{"compound": "Cu7Rh3", "space_group": "C2/m, No. 12", "method": "PBEsol", "electronic density of states near the Fermi level (within about 0.2 eV) [states/eV per atom]": 0.951}
{"compound": "AlGaAu2Ca", "system": "(100)-cut slab, around 8 angstroms thick, outermost aluminum swapped out for magnesium", "method": "HSEsol+SOC", "workfunction [eV]": 3.7}
{"compound": "IrFe3", "system": "(100)-cut slab, ~8 Å slab cut parallel to {0001} of the hexagonal parent structure, with Ru occupying the outermost Fe sites", "method": "PBEsol", "workfunction [eV]": 5.4}
{"compound": "PtSiS3", "space_group": "C2/m, No. 12", "method": "r2SCAN", "computed E_gap [eV]": 1.8}
{"compound": "Ga2Sr3GeSi", "space_group": "C2, No. 5", "system": "zinc-on-germanium substitution (Zn(Ge)), 1/5 substitution", "method": "r2SCAN", "a-axis lattice constant [Å]": 6.366, "b lattice parameter [Å]": 19.08, "c [Å]": 4.213, "mean distance between the dopant and its 2 nearest neighbours [Å]": 2.493, "ΔV/V (per-atom volumes) [%]": 0.755}
{"compound": "titanium disilicide", "space_group": "C2/c, No. 15", "system": "niobium-on-titanium substitution (Nb(Ti)), 1/10 substitution", "method": "MS-PBEl", "electronic density of states near the Fermi level (within about 0.4 eV) [states/eV per atom]": 0.292}
{"compound": "Ti2CaO4", "space_group": "Cmcm, No. 63", "system": "lead-on-titanium substitution (Pb(Ti)), 1/12 substitution", "method": "TASK", "electronic density of states near the Fermi level (within about 0.4 eV) [states/eV per atom]": 0.388}
{"compound": "rock-salt aluminium nitride", "system": "chromium-on-aluminum substitution (Cr(Al)), 1/27 substitution", "method": "HSE06", "computed largest Eg near the Fermi energy [eV]": 4.657, "computed energy gap between occupied and unoccupied states [eV]": 4.657, "total magnetization of the cell [Bohr magnetons]": 3, "max. atomic spin moment ms [Bohr magnetons]": 2.591, "expt.": "undoped AlN (wurtzite, P63mc): band gap = 6.3 eV (298 K)"}
{"compound": "Ba4N2HBr", "space_group": "R-3m", "system": "neutral H vacancy, 32-atom cell", "method": "r2SCAN", "total magnetization of the cell [Bohr magnetons]": 1, "max. atomic spin moment ms [Bohr magnetons]": 0.044}
{"compound": "Ni2Ge3O8", "space_group": "C2/m, No. 12", "system": "(100) facet, film 9.4 angstroms in thickness", "method": "LDA", "electron affinity [eV]": 5.2}
{"compound": "GaAl3N3P", "space_group": "Pm, No. 6", "method": "SevenNet-l3i5 (machine-learned potential)", "modulus of rigidity (Hill average) [GPa]": 64.85, "Young's modulus (Voigt–Reuss–Hill average) [GPa]": 168.6, "highest Γ-point phonon frequency of the simulation cell [cm-1]": 680.0, "energy of mixing ΔE_mix (reference states: Al4N3P and Ga4N3P, both in space group Pm) [meV/atom]": 1.044, "isotropic Poisson ratio (VRH)": 0.300, "Vickers hardness (empirical model) [GPa]": 9.792}
{"compound": "FeGe3", "space_group": "P-1, No. 2", "method": "PBEsol", "remark": "without LO-TO splitting", "highest optical phonon frequency at Γ [cm-1]": 305}
{"compound": "CuRu2NbTa2", "system": "(110)-cut slab, around 8 angstroms thick, outermost ruthenium swapped out for iridium", "method": "PBEsol", "electronic density of states near the Fermi level (within about 0.2 eV) [states/eV per atom]": 0.731}
{"compound": "LiCdInSe3", "space_group": "Cm", "method": "rMS-RPBEl", "computed E_gap [eV]": 1.5}
{"compound": "BiCoLa4Sb", "space_group": "Amm2, No. 38", "method": "SevenNet-0 (machine-learned potential)", "average volume per atom [Å3/atom]": 30}
{"compound": "Sn3Sc", "space_group": "P6_3/mmc, No. 194", "method": "PBEsol", "enthalpy of formation [eV/atom]": -0.3}
{"compound": "tristrontium diarsenide", "space_group": "P-3m1, No. 164", "method": "PBEsol+D3(BJ)", "remark": "doubtful: it includes the strain energy of another functional's geometry", "enthalpy of formation [eV/atom]": -1.1, "expt.": "Sr3As2 (phase not stated): formation enthalpy = -147.3 kcal/mol (298 K)"}
{"compound": "Hf3Mg5", "space_group": "P4/mmm, No. 123", "system": "(110) facet, film 8.8 angstroms in thickness", "method": "HSEsol", "remark": "doubtful: it includes the strain energy of another functional's geometry", "surface energy γ [J/m2]": 1.3}
{"compound": "RuAl2", "space_group": "Fddd", "system": "(100) surface, 8.2 Å film", "method": "SCAN", "remark": "doubtful: it includes the strain energy of another functional's geometry", "surface energy γ [J/m2]": 2.6}
{"compound": "Al3NiCuPt3", "space_group": "I4mm, No. 107", "method": "EAM (force field)", "remark": "doubtful: it relaxed to a cell whose proportions differ from the given one's by over 8%", "S-wave velocity of the polycrystalline material [km s⁻¹]": 2.157, "Debye temperature from elastic constants [K]": 297.6}
{"compound": "Li2CuO2", "space_group": "C2/m", "system": "S substituting for O, 1 in 12", "method": "PBEsol+DMFT", "largest long-lived d-shell local moment in the paramagnetic state [Bohr magnetons]": 0.825, "max. instantaneous d moment [Bohr magnetons]": 0.945}
{"compound": "InIr4Ti3", "space_group": "P4/mmm, No. 123", "system": "germanium-on-indium substitution (Ge(In)), 1/4 substitution", "method": "PBEsol", "electronic density of states near the Fermi level (within about 0.4 eV) [states/eV per atom]": 0.622}
{"compound": "AlSr2GeP", "space_group": "P2_1/m, No. 11", "system": "(010) facet, film 16.9 angstroms in thickness", "method": "HISS", "ionization energy [eV]": 3.7}
{"compound": "Pt3TaCa2Ge4", "space_group": "P-4m2, No. 115", "system": "neutral vacant platinum site (Va(Pt)) (8-fold site), supercell size: 30 atoms, reference: pure elements", "method": "PBEsol", "ΔEf [eV]": 2.9}